First-principles data

- vapor-phase addition of HCl to the tantalum complex Ta((CH3)3CN)(N(CH3)2)3 to form Ta((CH3)3CNH)(N(CH3)2)3Cl: ωB97X-D3(BJ) Hirshfeld charge on the Ta in the first reactant 0.67 e, H-Cl distance (reacting bond in the second reactant) 1.28 Å, H-Cl Mayer bond order (reacting bond in the second reactant) 0.99
- gas-phase oxidative addition TaHCp2 + HI → TaH2Cp2I: ωB97X-D3(BJ) Hirshfeld charge on the Ta in the first reactant 0.24 e, I-H distance (reacting bond in the second reactant) 1.61 Å, I-H Mayer bond order (reacting bond in the second reactant) 0.99, Hirshfeld charge on the I in the second reactant -0.06 e